Computed values

a collision-limit estimate on ωB97M-V//PBE0-D3(BJ) gives the gas-phase reaction TaO(OMe)3 → TaO(OMe)2 + OMe (remark: not checked against measurements) an upper bound on log10(k∞/s⁻¹) at 200 °C of -32.3, an upper bound on log10(k∞/s⁻¹) at 300 °C of -23.2 and an upper bound on log10(k∞/s⁻¹) at 400 °C of -16.9.
r²SCAN + transition-state theory gives a-In-Ga-O (In:Ga = 2:1) containing an H_i defect (S2 (180-atom structural model)) (remark: a learned potential made the glass; the activation energy is too high, to judge by measurements) an activation energy for defect diffusion (charge +1, 100–400 °C) of 1.12 eV and a log10 of the diffusion prefactor in cm²/s (charge +1, 100 to 400 °C) of -1.8.
ωB97M-V/SMD//B3LYP-D4 with 12 explicit outer waters plus a DLPNO-CCSD(T) correction found without them gives the aqueous equilibrium [Zr(C2H3O2)(OH)3(H2O)2] ⇌ [Zr(C2H3O2)(OH)4(H2O)]⁻ + H⁺ (ligand, in any protonation state: acetate) (remark: the same calculation in ωB97M-V/SMD missed its lab check; the method's mean absolute error on like measurements is 1.9 log units) an acid ionization constant (pK_a) at 25 °C of 7.6.
ωB97M-V/SMD//B3LYP-D4 gives the aqueous cleavage of the Si-Ge bond of SiH(SiH3)2-GeH3 (a cluster model of SiGe) by OH⁻ (3 further explicit waters, etchant at 1 mol/L, associative path) (remark: this method missed its lab check) a relative free energy of the product complex (PC) at 25 °C, with the sum of the isolated reactants set to zero of -49.7 kJ mol⁻¹.
optB88-vdW on rev-vdW-DF2 geometries predicts that an ordered monolayer of the aminosilane C16H21NSi (O-H* + R-SiMe2(NMe2) → O-SiMe2R* + HNMe2, R = biphenyl-4-yl) on OH-terminated α-quartz SiO2(0001) with 9.7 geminal OH groups per nm² (surface density 2.44 molecules per nm², 2 in each cell) (remark: not checked against measurements; includes a rearrangement of the surface) has a grafting energy per molecule from the vapour onto the ungrafted surface (favourable when negative) of -1.36 eV.
transition-state theory on ωB97M-V//r²SCAN+rVV10 predicts that the reaction aniline → NHPh* + H* (by N-H scission) on a-Al2O3 with an OH site density of 7.2 sites/nm² (1.11 nm² periodic slab, gas held at 10 Pa) (remark: r2SCAN+rVV10 missed its lab check on sticking probabilities; one patch of a glass that a learned potential made; other bonds change too; the slab has a lower form; with estimated vibrations) has a log10 of the forward rate constant from the adsorbed state (s⁻¹) at 250 °C of -0.4.
DFT-r2SCAN predicts that Si substituting for Co at the coincidence interface of Si-terminated CoSi2(111) with N-terminated WC-type TaN(0001) (substituting on the most compressed Co site, one antisite atom per 0.86 nm², matched at 7:12 surface cells, rotated by 10.9°, TaN strained by -2.2% and -2.2%) (remark: not checked against measurements; an idealized interface, with no sites tried inside the TaN; a lower structure may exist; the clean interface may be only metastable) has a segregation energy from substitutional solution in the CoSi2 bulk (negative when the solute is bound) of 0.09 eV.
HSE06 on r²SCAN geometries predicts that a Zn atom (bonded to 5 O; 3.88 Å from the defect) at interstitial H (charge -1; as H on metal; nearest metals Zn at 1.6 Å, Zn at 1.8 Å, In at 2.7 Å, In at 2.7 Å and Zn at 3.2 Å) in amorphous-phase InGaZnO4 (remark: such values missed their lab check; a learned potential made the glass; usually not the lowest form at this charge; includes a lasting rearrangement of the glass) has a C_Q(⁶⁷Zn) of 22.0 MHz.
RPBE predicts that the Σ17 (223)[1-10] symmetric tilt grain boundary in L12 Al3Sc (remark: not checked against measurements) has a work of separation of 1.76 J m-2.
unimolecular rate theory on CCSD(T)//PBE0-D3(BJ) gives gaseous Al(CH3CH(CH2)CH3)2(N(CH3)2) (10 Pa diluted in 100 Pa N2) (remark: the same calculation in ωB97M-V missed its lab check on main-group rates) a common logarithm of the total one-step unimolecular decomposition rate constant, in s⁻¹, at 100 °C of -7.0, a common logarithm of the total one-step unimolecular decomposition rate constant, in s⁻¹, at 200 °C of -2.7, a common logarithm of the total one-step unimolecular decomposition rate constant, in s⁻¹, at 300 °C of 0.1, a common logarithm of the total one-step unimolecular decomposition rate constant, in s⁻¹, at 400 °C of 2.1 and a T at which k_uni,tot = 0.01 s⁻¹ (one-step decomposition) of 220 °C.
r²SCAN+rVV10 predicts that a Cl atom (in Cl4H2NSi2; bonded to Si; Cl-Si 2.09 Å) of the adsorbed product of the step N-Si(SiCl3)Cl2* + NH3 → N-Si(SiCl3)Cl(NH2)* + HCl (earlier: Si2Cl6 binds at N-H and loses Cl as HCl; SiCl3 = trichlorosilyl) on NH2- and NH-covered beta-phase Si3N4(0001) (6.0 and 6.0 per nm², respectively) (0.67 nm⁻² coverage) (remark: the product may have lower forms) has a z − z(top heavy atom of the adsorbate-free surface) of 2.5 Å.
RPBE//r²SCAN+rVV10 predicts that the etch step H(g) → H (on its neighbour Ge), with the surface's Ge-Ge parted (the first reaction of H• near the Ge-Ge back bond of (*Ge)2(*SiH)GeH) on Si0.5Ge0.5(100)-(2×1), with one H on each dimer atom (1.22 nm² surface cell) (remark: not checked against measurements; one random arrangement of the alloy) has a reaction energy relative to the separated reactants of -0.96 eV.
ωB97X-D3(BJ) gives gaseous W(CO)4(NCMe)⁺ (doublet, cation of: (acetonitrile)tetracarbonyltungsten) a highest CO ligand spin population (Hirshfeld) of 0.18 and a Hirshfeld spin population on the acetonitrile ligand of 0.04.
PBE0-D3(BJ)//ωB97M-V gives the gas-phase reaction AlH2I → AlH + HI (remark: not checked against measurements; the saddle lies below the separated products) an enthalpy of activation, ΔH‡, at T = 298 K for one step of 236.3 kJ mol⁻¹.
ωB97M-V/SMD//B3LYP-D4 gives the aqueous oxidation of the Si-Si bond of Si(SiH3)F2-SiH3 (a cluster model of silicon) by Br2 (3 further explicit waters, etchant at 1 mol/L, one-step oxidation) (remark: this method missed its lab check) an effective activation Gibbs energy at 25 °C (maximum rise above the lowest preceding minimum, reactants included) of 76.9 kJ mol⁻¹, a base-10 logarithm of the per-bond Eyring rate in s⁻¹ at 25 °C and an etchant concentration of 1 mol L⁻¹ of -0.7 and a log_10 of the per-bond second-order Eyring rate constant (M⁻¹ s⁻¹) at 25 °C in the dilute limit of -0.7.
r²SCAN-D4/SMD//B3LYP-D4 predicts that the aqueous reaction H2O2 + Si(OH)3(CH2SiH3) → H2O + Si(OH)3(OCH2SiH3) (undissociated molecules at 1 mol/L in pure water, no explicit solvent) (remark: checked against only a few measurements) has a free energy of reaction ΔG_r (T = 25 °C) of -303.5 kJ mol⁻¹.
rev-vdW-DF2//r²SCAN+rVV10 gives the reaction Y(Me2amd)2* + F* → Y vacancy + YF(Me2amd)2(g) (Me2amd = N,N'-dimethylacetamidinate) at a top Y atom (originally bonded to 8 F) on YF3 (010) (1.66 nm² surface cell) (remark: not checked against measurements; a state may be metastable) an energy required for desorption of the etch product of 4.44 eV.
rev-vdW-DF2 on r²SCAN+rVV10 geometries predicts that the reaction Si-H + H2 → Si-H + H2 of one molecule with one Si-H bond in hydrogenated amorphous silicon, with 10% H (modelled as H12Si108) (at one 1.5 Å bond picked for a low transition state, with the attacked Si bonded to 1 H and 3 Si, and the leaving H to 1 Si) (remark: the same calculation in r2SCAN+rVV10 missed its lab check on reaction energies; a learned potential made the glass; some cells of the glass have a lower form; an exchange, so it measures only a rearrangement of the glass) has a ΔE_rxn (vs. free molecule + empty glass, by-product removed to the gas phase, negative = favourable) of 0.00 eV.
harmonic transition-state theory on r²SCAN+rVV10//rev-vdW-DF2 gives the reaction Si3H8* → SiH3SiH2* + SiH3* on Si-terminated tetragonal MoSi2(112) precovered with 16.9 Si per nm² (surface cell area 1.24 nm²) (remark: the same calculation in rev-vdW-DF2 missed its lab check on clean surfaces' barriers; the surface itself rearranges; the layer rearranges into a lower form than its reference; the layer has a lower arrangement that the search missed; counts from the reactant's rearranged layer) a decadic logarithm of the forward rate coefficient in s⁻¹ at 200 °C of 5.0, a decadic logarithm of the forward rate coefficient in s⁻¹ at 300 °C of 6.3, a decadic logarithm of the forward rate coefficient in s⁻¹ at 400 °C of 7.2 and a log10 k_b (s⁻¹ per site, unit coverages) at 300 °C of -7.8.
rev-vdW-DF2 gives F on S's site in free-standing monolayer 2H-MoS2 (remark: such values missed their lab check) a charge-state transition level (1+/0) referenced to the VBM of 0.94 eV, a charge-state transition level (1+/0) under the CBM of 0.79 eV, a charge-state transition energy E(+1/0) on the absolute vacuum scale of -5.22 eV, a charge-state transition level (0/1-) referenced to the VBM of 2.01 eV, a charge-state transition level (0/1-) under the CBM of -0.28 eV and a charge-state transition energy E(0/-1) on the absolute vacuum scale of -4.15 eV.
LAK + Boltzmann transport with a constant mean free path predicts that Ba3Rh4Ge16 [I4/mmm] (r2SCAN structure) (remark: not checked against measurements) has an orbital contribution to the transverse MR ratio (3-axis avg., B·λ = 100 T·nm) of 7.7 %, an orbital contribution to the transverse MR ratio (3-axis avg., B·λ = 1000 T·nm) of 150 %, a longitudinal orbital MR (three-axis average, field × mean free path = 100 T nm) of 3.2 % and a longitudinal orbital MR (three-axis average, field × mean free path = 1000 T nm) of 35 %.
optB86b-vdW gives monolayer HfSe2 on a polar monolayer of α-In2Se3-type Ga2Se3 (1×1 on 1×1 cells, the polar layer strained to fit, the polar layer's dipole away from HfSe2, which lies on its sixfold side) (remark: not checked against measurements) a valence band discontinuity (E_v of HfSe2 minus E_v of the polar layer) of 0.327 eV, a top of the HfSe2 valence band referred to the vacuum level under the polar layer of -4.503 eV, an energy of the HfSe2 conduction band minimum minus that of the polar layer of -0.335 eV and a conduction band minimum of HfSe2 relative to the vacuum level below the polar layer of -4.066 eV.
RPBE//r²SCAN+rVV10 predicts that the etch step *NbF2 + *F → NbF3(g) (the Nb is an adatom, and takes F from the terrace) on Nb(110) at a terrace loading of 0.8 F/nm² (1.23 nm² surface cell) (remark: not checked against measurements) has a reaction energy to the adsorbed products, before desorption of 0.40 eV.
DFT-r2SCAN predicts that an O atom (neighbours Ga at 1.97 Å (which has 4 O), Zn at 1.98 Å (3 O), Zn at 1.98 Å (4 O), Zn at 2.06 Å (4 O); 2.48 Å from the defect) at an O vacancy (charge +1; the missing O was bonded to 2 In, 1 Ga and 1 Zn; nearest metals In at 1.9 Å, Zn at 2.2 Å, Ga at 2.3 Å, In at 2.8 Å and Zn at 3.7 Å) in amorphous 2:1:3 indium-gallium-zinc oxide (remark: not checked against measurements; a learned potential made the glass; this form is never the stable one in HSE06) has a Fermi contact coupling A_iso of ¹⁷O of -40.5 MHz, a principal ¹⁷O hyperfine coupling constant of smallest magnitude of -31.7 MHz, a ¹⁷O hyperfine principal value (intermediate in magnitude) of -32.1 MHz and a largest-magnitude principal value of the ¹⁷O hyperfine tensor of -57.7 MHz.
PBEsol at r²SCAN's lattice predicts that a Ge_Si-Si_i pair in silicon (q = +2, C2v) has an interatomic distance d_Si–Si from the defect Si, averaged over 4 adjacent Si atoms (single-k-point calculation, 64-site supercell) of 2.469 Å.
ωB97M-V//ωB97X-D3(BJ) gives the gas-phase dissociative electron attachment e⁻ + GaMe(SMe) → Ga(SMe) + CH3⁻ (remark: not checked against measurements) a thermochemical threshold E_th(0 K) of 1.10 eV.
r²SCAN+rVV10 gives one tin atom on an unsupported, defect-free monolayer of 1H-WS2 (remark: this method missed its lab check) an E_sheet + E_free atom − E_sheet+atom at the most stable site of 1.01 eV, an E_TS − E_free atom for penetration through the sheet of 6.27 eV, a most favourable site energy per Sn atom relative to bulk Sn of 2.38 eV and a transition-state energy for passing through the sheet, relative to bulk Sn of 9.66 eV.
DFT-r2SCAN gives aluminum on Mo sites in the tetragonal MoSi2(110) / Ti-terminated TiN(111) coincidence interface (one solute atom per 0.71 nm², with TiN strained 0.9% and 0.6% to fit a 4:9 surface-cell match at 0.1° rotation) (remark: this method missed its lab check; an idealized interface, with no sites tried inside the TiN; the conductor would break within itself first) a Rice-Wang ΔW_sep per solute, solute retained on the cleaved MoSi2 surface (< 0 embrittling) of -1.05 eV and a segregation-induced change in W_sep per unit area (solute staying on the MoSi2 fracture surface) of -0.24 J m-2.
ωB97M-V//ωB97X-D3(BJ) gives gas-phase elimination of an atomic fluorine anion from SiF3Cl⁻ to leave SiF2Cl (remark: not checked against measurements) a reaction energy for dissociation at 0 K of 3.66 eV.
HSE06 at r²SCAN's lattice predicts that a C_O-Zn_Ga pair in monoclinic gallium oxide (charge +3, at a 4-fold site of Ga and a 3-fold site of O, C1 symmetry, local vibrational mode: the 2nd highest of 3) (remark: its lab check passed, but had no case like this) has a harmonic vibrational frequency of 1434 1/cm.
DFT-HSE06 gives a Cu_Ti center in anatase titanium dioxide (charge +2, spin 5/2, about Cs symmetry, nucleus: Cu with 6 O at 1.93 to 2.01 Å, part of the defect and with the most spin) (remark: not checked against measurements; a lower, rearranged state exists) an e²Qq/h for ⁶³Cu of -11.0 MHz and a quadrupolar asymmetry parameter η_Q of 0.09.
transition-state theory on r²SCAN+rVV10 predicts that the reaction P-O + HCl → P-Cl + H-O of one molecule with one P-O bond in glassy phosphosilicate network of composition Si32P4O74 with 0.125 P atoms per Si (local environment of one typical 1.56 Å bond: 4 O around the attacked P, 1 P and 1 Si around the departing O, with a 144° bond angle at the latter) (remark: not checked against measurements; the glass is a bond-switching model; other bonds change too; the highest of 2 saddles; rough, as the saddle's unstable mode wasn't resolved; a higher saddle may lie on the way; no tunnelling or back reaction) has a log10 of the frequency factor in s⁻¹ at 900 °C, zero-point term included of 11.2.